First-principles data

[HSE12] CuRh3 (P-6m2), (11-20)-oriented surface, 4.0 Å slab (remark: doubtful: it includes the strain energy of another functional's geometry): surface energy = 1.96 J/m²
[PET-MAD-S 1.6 (machine-learned potential)] Cs2I3BrF2 (I4mm): volume = 37.7 Å³ per atom
[r2SCAN+rVV10] AlB2-type MgB2 (P6/mmm), Ag substituting for Mg, 1 in 24: density of states within about 0.4 eV of the Fermi level = 0.206 states/eV per atom
[HSEsol] Sn7Si9 (Cm), neutral Sn-on-Si antisite (site 2 of 9), 48-atom cell: calculated gap between filled and empty levels = 0.000 eV
[HISS] W3V5 (Cmmm): density of states within about 0.4 eV of the Fermi level = 0.749 states/eV per atom, shear modulus (Hill average) = 72.49 GPa, Young's modulus (Hill average) = 198.7 GPa, Poisson's ratio (Hill average) = 0.370, longitudinal speed of sound in a polycrystal = 5.439 km/s, transverse speed of sound in a polycrystal = 2.467 km/s
[DFT (r2SCAN)] SnSi3C (Imm2), (0 1 0)-oriented surface, 3.8 Å slab: density of states within about 0.2 eV of the Fermi level = 0.199 states/eV per atom
[r2SCAN+rVV10] YCo2In (Pmma), Al substituting for In, 1 in 8: density of states within about 0.4 eV of the Fermi level = 0.699 states/eV per atom, spin polarisation near the Fermi level = -33.49 %, net spin moment of the cell = 25.98 μB, largest spin moment on one atom = 1.901 μB
[hybrid DFT (HSE06)] Pb7S2Se5 (C2/m), Bi_S, 1/6 substitution (remark: doubtful: it includes the strain energy of another functional's geometry): substitution energy = 2.40 eV
[rev-vdW-DF2] SnBa2Ge (P2_1/m), Vac_Ba^× (next to 8 Ba, 3 Ge and 4 Sn), 32-atom cell, μ_i = μ_i(pure element) (remark: doubtful: it includes the strain energy of another functional's geometry): defect formation energy = 2.25 eV
[HISS] WCoYNaO6 (P2_1), Vac_Y^×, supercell of 40 atoms: calculated gap between filled and empty levels = 2.395 eV, net spin moment of the cell = 15 μB, largest spin moment on one atom = 3.235 μB
[SevenNet-l3i5 (machine-learned potential)] Sn3Co2 (P6_3/mmc), (0001)-oriented surface, 6.3 Å slab: surface energy = 0.71 J/m²
[PET-OMat-S (machine-learned potential)] BiY4AsTe2 (P2/m), Vac_As^×, 32-atom cell, μ_i = μ_i(pure element): defect formation energy = 4.15 eV